Simulation summary

ωB97M-V//ωB97X-D3(BJ) gives gaseous Si(NMe2)3 (name: tris(dimethylamido)silicon) a Si 3p component of the MO emptied upon vertical ionization of 35 %, a N 2p component of the MO emptied upon vertical ionization of 29 %, a Si 3s component of the MO emptied upon vertical ionization of 18 %, a H 1s component of the MO emptied upon vertical ionization of 5 %, a C 2p component of the MO emptied upon vertical ionization of 5 % and a residual weight of the vertically ionized orbital after projecting out the occupied free-atom shells of 4 %. transition-state theory on r2SCAN+rVV10 gives the reaction H2O → OH* + H* (dissociative adsorption) on adsorbate-free Rh(111) (cell cross-section 0.99 nm² parallel to the surface) (remark: this method missed its lab check on barriers; r2SCAN+rVV10's magnetism here may be an artefact) a log rate (base 10, s⁻¹ per free site) with the gas at 1 Torr as the initial state, at 100 °C of 0.0, a log rate (base 10, s⁻¹ per free site) with the gas at 1 Torr as the initial state, at 200 °C of 0.6, a log rate (base 10, s⁻¹ per free site) with the gas at 1 Torr as the initial state, at 300 °C of 1.0, a log rate (base 10, s⁻¹ per free site) with the gas at 1 Torr as the initial state, at 400 °C of 1.3, a log₁₀ of the first-order rate constant for reaction from the adsorbed state, in s⁻¹, at 100 °C of 1.9 and a log₁₀ of the first-order rate constant for reaction from the adsorbed state, in s⁻¹, at 200 °C of 4.1. HISS gives a Si dangling bond (backed by two Si and one O) with added F near the interface of HfO2/nitrided SiO2 on Si(001) (in the silicon, 0.4 Å away from interface 1 with SiO2, top (001) face) (remark: one site in one model; the site was built around H, so may be tight; a lower structure may be missing; not checked against measurements) a fluorine binding energy (positive when bound, relative to the free atom) for a charge-conserving reaction at q = 0 of 6.24 eV, a fluorine binding energy referenced to the free atom for a Fermi level at the silicon valence band edge (positive when bound) of 5.83 eV, an energy gained on binding a free fluorine atom when the Fermi level lies at silicon mid-gap of 6.24 eV and a binding energy Eb with respect to a free F atom (EF at the Si CBM, Eb > 0 if bound) of 6.24 eV. DFT (r2SCAN) gives a Ga atom (bonded to 5 O; 3.15 Å from the defect) at interstitial H (charge -1; as H on metal; nearest metals In at 1.8 Å, Ga at 1.8 Å, Zn at 2.8 Å, Ga at 3.0 Å and In at 3.1 Å) in In-Ga-Zn oxide (amorphous, 2:3:1 metal atomic ratio) (remark: not checked against measurements; a learned potential made the glass; usually not the lowest form at this charge; without the cell's charged background, about 0.2 eV higher per unit of positive charge; with the core hole its sign may differ) an initial-state Ga 1s core-level binding energy shift relative to the Ga average in the defect-free film of -0.22 eV and an initial-state contribution to the Ga 1s binding energy shift, referenced to the same atom with no defect present of -0.24 eV. hybrid DFT (HSE06) gives a V_O centre in the near-interface region of the Al2O3/4H-SiC(0001) system (interface 2, 4H-SiC (000-1) (C face)/amorphous Al2O3, d = 1.8 Å into the Al2O3, site bonded to 3 Al atoms) (remark: one site in one model; includes a wider rearrangement of the stack; not converged with the cell's size; a lower structure may be missing; this method missed its lab check) an effective Hubbard correlation energy U of the defect at charge +1 of 0.24 eV. PBE0-D3(BJ) on r2SCAN+rVV10 geometries gives the reaction Si-C + NH3 → Si-NH2 + H-C of one molecule with one Si-C bond in amorphous SiCN:H dielectric whose H atomic fraction is 21% (represented by Si46N32C26H28) (single typical site: bond length 1.88 Å, Si under attack with 2 N and 2 C neighbors, departing C with 1 H and 3 Si neighbors and angles to the bond of 109°, 114° and 116°) (remark: barely checked against measurements; the glass is a bond-switching model; this glass's gap and easiest reactions may be those of defects; probably about 0.2 eV too low, to judge by coupled cluster on molecules) a transition-state energy relative to the gas-phase molecule and pristine glass of 0.97 eV and an activation barrier ΔE‡ referenced to the molecule's most stable precursor state at the bond of 1.58 eV. DFT (r2SCAN) gives a defect pair of W replacing In and a Zn-on-Ga antisite defect in InGaZnO4 in #10 (cation-ordered phase, lowest-total-energy configuration at each defect charge) (remark: its two charges lie on unlike sites or axes; one charge would lose its carrier to a band; not checked against measurements) a (0/+1) donor level above the valence band of 2.06 eV, a pressure coefficient of the (+1/0) transition level relative to the valence band maximum of -19 meV/GPa and a ∂(E_CBM − ε(+1/0))/∂P of 39 meV/GPa. r2SCAN-D4//ωB97X-D3(BJ) predicts that the gas-phase ion-pair formation e⁻ + RuCpCl → RuCl⁺ + Cp⁻ + e⁻ (remark: not checked against measurements) has a thermochemical onset at 0 K of 10.81 eV. r2SCAN + T-matrix and Boltzmann transport predicts that interstitial Zn in B3 AlAs (net charge +2 per defect, number density 1 x 10^20/cm^3, scattering by free charge carriers excluded) (remark: this method missed its lab check on dopants that give free carriers; the defect's scattering is probably a little low) has a 300 K lattice thermal conductivity with phonon MFPs boundary-limited to 20 nm of 6.53 W/mK, a 300 K lattice thermal conductivity with phonon MFPs boundary-limited to 100 nm of 13.2 W/mK and a 300 K lattice thermal conductivity with phonon MFPs boundary-limited to 1000 nm of 24.3 W/mK. PBEsol on r2SCAN+rVV10 geometries gives SrTiO3 (perovskite, 4 f.u. cell, 1 Zr in place of Ti) ((001)-oriented film under -2% biaxial strain, space group P4, pseudocubic setting with a ≤ b) (remark: not checked against measurements; for one orientation of the dopants) an avg. Ti Born effective charge (BEC, aa component) of 6.94 e, an average Ti Born charge Z* parallel to b of 6.94 e, a mean titanium Born dynamical charge along c of 5.87 e, an avg. O Born effective charge (BEC, aa component) of -3.10 e, an average O Born charge Z* parallel to b of -3.10 e and a mean oxygen Born dynamical charge along c of -2.88 e. scalar-relativistic LDA predicts that an isolated pair of neutral Ga and Ir atoms (lowest electronic state found, classical scattering by the repulsive part of the potential, by centre-of-mass energy) (remark: not checked against measurements) has a momentum transfer cross-section σmt at a collision energy of 100 eV of 4.46 Å², a momentum transfer cross-section σmt at a collision energy of 300 eV of 2.91 Å², a momentum transfer cross-section σmt at a collision energy of 1000 eV of 1.67 Å² and a momentum transfer cross-section σmt at a collision energy of 3000 eV of 0.942 Å². PBEsol + Landauer transport predicts that S on Si sites of the (011) twin boundary in the C54 polymorph of TiSi2 (0.88 solute atoms nm⁻², cell setting with a shortest and c longest) (remark: the same calculation in r2SCAN missed its lab check on pure metals' clean boundaries; the solute hardly binds there; the solute's site lies off the boundary plane; may not be converged) has a RA_doped − RA_clean of 0.081 fΩ m², a RA product of 0.865 fΩ m², a R̄ of 34.6 % and a specific Landauer conductance (per unit area) of 0.4000 ×10¹⁵ S/m².